At the r²SCAN level, Sr3Zn4 in Immm, #71 shows a L* of 86, a colour parameter a* of 0.00, a b* value of 4 and a metric chroma C*_ab of 4.

According to r²SCAN, Y3Ir3In2Sn in Amm2 has a L* of 72, a colour parameter a* of 1, a b* value of -8 and a metric chroma C*_ab of 8.

According to r²SCAN, AlPt5Sb in P4/mmm, #123 has a L* of 85, a colour parameter a* of -2, a b* value of 0.00 and a metric chroma C*_ab of 2.

According to r²SCAN, AuGeMg2 in P4/mmm, #123 has a L* of 92, a colour parameter a* of -2, a b* value of 17 and a metric chroma C*_ab of 17.

At the r²SCAN level, Ag2GdYb in Fm-3m, #225 shows a L* of 74, a colour parameter a* of 9, a b* value of -2 and a metric chroma C*_ab of 9.

At the r²SCAN level, AlBaGa in C2, #5 shows a L* of 75, a colour parameter a* of 0.00, a b* value of -3 and a metric chroma C*_ab of 3.

At the r²SCAN level, Ca5AgSn4 in P4/mmm shows a L* of 82, a colour parameter a* of 2, a b* value of 20 and a metric chroma C*_ab of 20.

At the r²SCAN level, GeHf2Ir5 in Pbam, #55 shows a L* of 77, a colour parameter a* of 0.00, a b* value of -1 and a metric chroma C*_ab of 1.